We ran a learned potential, harmonic, on a structure that the potential relaxed and DFT didn't on tetragonal Ba3Ti3O8 (P4/mmm) and found that its frequency of the softest zone-centre optic mode with a machine-learning interatomic potential (negative when imaginary) is 85 1/cm, its maximum phonon frequency at Γ from a machine-learned interatomic potential (no NAC) is 585 1/cm, its lowest phonon frequency at cell-doubling wavevectors from a machine-learning potential (negative if imaginary) is 48 1/cm, its frequency of the most unstable phonon mode with a machine-learned interatomic potential (negative, or 0 if all modes are stable) is 0 1/cm, its highest phonon frequency from a machine-learned interatomic potential is 683 1/cm and its MLIP-predicted mean phonon wavenumber is 301 1/cm.

When SrCa2P2 (P-3m1) is calculated with a learned potential, harmonic, on a structure that the potential relaxed and DFT didn't, the frequency of the softest zone-centre optic mode with a machine-learning interatomic potential (negative when imaginary) is 113 1/cm, the maximum phonon frequency at Γ from a machine-learned interatomic potential (no NAC) is 275 1/cm, the lowest phonon frequency at cell-doubling wavevectors from a machine-learning potential (negative if imaginary) is 70 1/cm, the frequency of the most unstable phonon mode with a machine-learned interatomic potential (negative, or 0 if all modes are stable) is 0 1/cm, the highest phonon frequency from a machine-learned interatomic potential is 338 1/cm and the MLIP-predicted mean phonon wavenumber is 182 1/cm.